First-principles data

Calculations on Br replacing Cl (site 1 of 2) in RbICl6 (space group C2/m) (1 in 24) with PBEsol+D3 (remark: doubtful: it includes the strain energy of another functional's geometry) yield a substitutional energy of 0.17 eV.

With HSE06, we obtain for the (101) facet of Ti5AlSb2 (space group I4/mcm) (6.9 Å film) an electronic density of states near the Fermi level (within about 0.2 eV) of 0.580 states/eV per atom.